According to RPBE, the tetragonal NaAlSi (100) surface in P4/nmm, tetragonal (12.3 Å thick) has an average DOS within approximately ±0.2 eV of the Fermi level of 0.079 states/eV per atom.
According to DFT (PBEsol), a film with its surfaces parallel to the (110) planes of tantalum (≈9-Å-thick layer) has an average DOS within approximately ±0.2 eV of the Fermi level of 1.316 states/eV per atom.
According to DFT (PBE), a film with its surfaces parallel to the (10-11) planes of trinickel disulfide (≈12-Å-thick layer) has an average DOS within approximately ±0.2 eV of the Fermi level of 0.537 states/eV per atom.
According to DFT (PBE), the orthorhombic HfTiSi4 (010) surface in Amm2, orthorhombic (5.4 Å thick) has an average DOS within approximately ±0.2 eV of the Fermi level of 0.783 states/eV per atom.
According to DFT (PBEsol), the B2 MgAg (110) surface (11.6 Å thick) has an average DOS within approximately ±0.2 eV of the Fermi level of 0.342 states/eV per atom.
According to DFT (r2SCAN), a (010) film of Th2SiGe (about 12 Å thick (on the ordered crystal's own axes), with Sc for the outermost Th) has an average DOS within approximately ±0.2 eV of the Fermi level of 0.772 states/eV per atom.
According to DFT (PBE), the (110) surface of Mg2PtAg in P4/mmm (6.6 Å film) (remark: doubtful) has an average DOS within approximately ±0.2 eV of the Fermi level of 0.388 states/eV per atom.
At the PBE+D3(BJ) level, trigonal vanadium diselenide in P-3m1, trigonal shows an average DOS within approximately ±0.2 eV of the Fermi level of 0.639 states/eV per atom, an average band velocity magnitude at EF of 3.331 10⁵ m/s, a degree of spin polarisation around EF of -0.49 % and a max. atomic spin moment ms of 0.493 Bohr magnetons.
At the DFT-LDA level, the tetragonal SnSi2 (110) surface in I41/amd, tetragonal (8.7 Å thick) shows an average DOS within approximately ±0.2 eV of the Fermi level of 0.509 states/eV per atom.
According to revPBE+D3(BJ), the (10-10) surface of hcp Al in P63/mmc (9.8 Å film) has an average DOS within approximately ±0.2 eV of the Fermi level of 0.457 states/eV per atom.
According to DFT (PBEsol), the monoclinic Pt2GeSi (010) surface in P21/m, monoclinic (5.5 Å thick) has an average DOS within approximately ±0.2 eV of the Fermi level of 0.472 states/eV per atom.
According to DFT (PBEsol), the rhombohedral RuCoAl4 (11-20) surface in R-3m, rhombohedral (6.1 Å thick) has an average DOS within approximately ±0.2 eV of the Fermi level of 0.522 states/eV per atom.
At the DFT (r2SCAN) level, the rhombohedral WMoN (11-20) surface in R3m, rhombohedral (5.7 Å thick) shows an average DOS within approximately ±0.2 eV of the Fermi level of 0.645 states/eV per atom.
According to DFT (PBEsol), a film with its surfaces parallel to the (001) planes of SnBi (approx. thickness 10 Å, Zn instead of the outermost Sn) (remark: doubtful) has an average DOS within approximately ±0.2 eV of the Fermi level of 0.565 states/eV per atom.
According to WC, the orthorhombic CoNi2Cu (110) surface in Pmm2, orthorhombic (8.0 Å thick) has an average DOS within approximately ±0.2 eV of the Fermi level of 1.204 states/eV per atom, a degree of spin polarisation around EF of -73.41 % and a max. atomic spin moment ms of 1.757 Bohr magnetons.
According to DFT (PBEsol), the cubic europium(II) sulfide (001) surface in Fm-3m, cubic (5.7 Å thick) (remark: doubtful) has an average DOS within approximately ±0.2 eV of the Fermi level of 0.719 states/eV per atom and a degree of spin polarisation around EF of 91.37 %.
At the DFT (PBE) level, a film with its surfaces parallel to the (100) planes of manganese phosphide (approx. thickness 8 Å, As instead of the outermost P) shows an average DOS within approximately ±0.2 eV of the Fermi level of 0.774 states/eV per atom, a degree of spin polarisation around EF of -3.13 % and a max. atomic spin moment ms of 2.458 Bohr magnetons.
According to DFT (r2SCAN), the (010) surface of RuNiGe2 in Pmc21 (18.5 Å film) (remark: doubtful) has an average DOS within approximately ±0.2 eV of the Fermi level of 0.343 states/eV per atom.
At the DFT (r2SCAN) level, η-AuSn4 in Ccce, orthorhombic shows an average DOS within approximately ±0.2 eV of the Fermi level of 0.404 states/eV per atom.
At the optB88-vdW level, the monoclinic Ti6CN5 (010) surface in C2/m, monoclinic (4.5 Å thick) shows an average DOS within approximately ±0.2 eV of the Fermi level of 0.434 states/eV per atom.
At the rVV10 level, a (100) film of NiGe (about 8 Å thick) shows an average DOS within approximately ±0.2 eV of the Fermi level of 0.556 states/eV per atom.
At the DFT (PBE) level, monoclinic W3Ge2Si4 in C2/m, monoclinic (remark: doubtful) shows an average DOS within approximately ±0.2 eV of the Fermi level of 0.135 states/eV per atom.
At the DFT-LDA level, the (10-11) surface of hcp Cu in P63/mmc (3.9 Å film) shows an average DOS within approximately ±0.2 eV of the Fermi level of 0.355 states/eV per atom.
At the PBE+D3(BJ) level, a 2D slab of rhombohedral niobium diselenide in R-3m, rhombohedral (2 layers thick) shows an average DOS within approximately ±0.2 eV of the Fermi level of 0.602 states/eV per atom.
At the WC level, cubic TaNb3 in Fm-3m, cubic shows an average DOS within approximately ±0.2 eV of the Fermi level of 1.509 states/eV per atom and an average band velocity magnitude at EF of 5.223 10⁵ m/s.
According to DFT (PBEsol), the tetragonal Ga2InAsSb2 (100) surface in I-4m2, tetragonal (5.5 Å thick) has an average DOS within approximately ±0.2 eV of the Fermi level of 0.367 states/eV per atom.
At the DFT-LDA level, the (110) surface of NaPtInPb in F-43m (7.3 Å film) shows an average DOS within approximately ±0.2 eV of the Fermi level of 0.497 states/eV per atom.
According to DFT (PBEsol), the (100) surface of CoCu4 in C2/m (7.3 Å film) has an average DOS within approximately ±0.2 eV of the Fermi level of 0.879 states/eV per atom, a degree of spin polarisation around EF of -55.62 % and a max. atomic spin moment ms of 1.552 Bohr magnetons.
At the DFT (PBE) level, a (11-20) film of HgIn (about 7 Å thick, with Tl for the outermost Hg) (remark: doubtful) shows an average DOS within approximately ±0.2 eV of the Fermi level of 0.521 states/eV per atom.
At the rVV10 level, the zinc-blende TlBi (110) surface (14.5 Å thick) (remark: doubtful: the cells may differ in a second way, such as a distortion that only some of them made, so their differences needn't come from the stated change) shows an average DOS within approximately ±0.2 eV of the Fermi level of 0.197 states/eV per atom.
At the DFT-LDA level, the (001) surface of Zr2N in P42/mnm (8.2 Å film) shows an average DOS within approximately ±0.2 eV of the Fermi level of 0.899 states/eV per atom.
At the DFT (PBE) level, the (010) surface of Fe5Co in Cmmm (8.0 Å film) shows an average DOS within approximately ±0.2 eV of the Fermi level of 0.971 states/eV per atom, a degree of spin polarisation around EF of -33.14 % and a max. atomic spin moment ms of 2.757 Bohr magnetons.